compound & space group & case & functional & remark & E$_{ads}$(F) from r2SCAN [eV] \\
\hline
L12 NbRu3 & Pm-3m & (110) surface, slab: large & r2SCAN meta-GGA & - & -1.714 \\
Mn3Co20B6 & Fm-3m & (110) surface, slab: large & r2SCAN meta-GGA & - & -1.464 \\
η-Hf3N2 & R-3m & (01-15) surface & r2SCAN meta-GGA & - & -3.094 \\
TiNb$_2$Mo(110) surface & F$\bar{4}$3m & slab: large & r2SCAN meta-GGA & - & -2.286 \\
Ta$_6$Mo$_5$Ni(001) surface & Immm & - & r2SCAN meta-GGA & - & -2.208 \\
HfZrNiP(001) surface & P2$_1$/m & slab: large & r2SCAN meta-GGA & - & -3.191 \\
zirconium nitride (ZrN) & P6$_3$/mmc & (10$\bar{1}$0) surface plane & r2SCAN meta-GGA & - & -3.097 \\
Ho2Ni2Pb & Cmmm & (010) surface & r2SCAN meta-GGA & - & -2.745 \\
Ti$_2$Cu$_3$(001) surface & P4/nmm & - & r2SCAN meta-GGA & - & -1.475 \\
Sm$_2$Ru(001) surface & Pnma & - & r2SCAN meta-GGA & - & -2.79 \\
Zr6N & P-31m & - & r2SCAN meta-GGA & −3.27 eV and −3.11 eV on other faces & -2.552 \\
HfTiN & Imma & slab: large & r2SCAN meta-GGA & −2.87 eV on another face & -2.617 \\